First-principles data

Crystal; Space group; Case; Method; Remark; Result
monoclinic B2S3; -; -; r²SCAN with independent particles and HSE06's gap; -; optical absorption coefficient α at 589 nm 0.00 per μm
NaCa4Ta3S12; P21/c; gap: HSE06, wavelength: 589, thickness: 500; r²SCAN with independent particles and HSE06's gap; -; optical absorption coefficient α at 589 nm 0.00 per μm
behierite (TaBO4); -; -; an independent-particle absorption spectrum (r²SCAN, shifted to HSE06's gap); -; "optical absorption coefficient α at 589 nm 0.00 per μm; birefringence at a wavelength of 589 nm 0.059; calculated absorption onset relative to the band gap 0.18 eV"
yellow-phase CsSnI3; Pnma; -; r²SCAN+rVV10 with independent particles and HSE06's gap; -; optical absorption coefficient α at 589 nm 0.00 per μm
KSbBr4; Pnna; -; r²SCAN+rVV10 with independent particles and HSE06's gap; -; optical absorption coefficient α at 589 nm 0.00 per μm
cesium hafnium fluoride (Cs2HfF6); P-3m1; gap: HSE06, wavelength: 589, thickness: 500; an independent-particle absorption spectrum (r²SCAN, shifted to HSE06's gap); on HSE06's gap; "optical absorption coefficient α at 589 nm 0.00 per μm; photovoltaic efficiency limit for an absorber thickness of 500 nm 0.0 %; refractive index at a wavelength of 589 nm 1.52; birefringence at a wavelength of 589 nm 0.017; Abbe number 88.6"
calcite-type AlBO3; -; -; an independent-particle absorption spectrum (r²SCAN, shifted to HSE06's gap); -; "optical absorption coefficient α at 589 nm 0.00 per μm; birefringence at a wavelength of 589 nm 0.069; calculated absorption onset relative to the band gap 0.59 eV"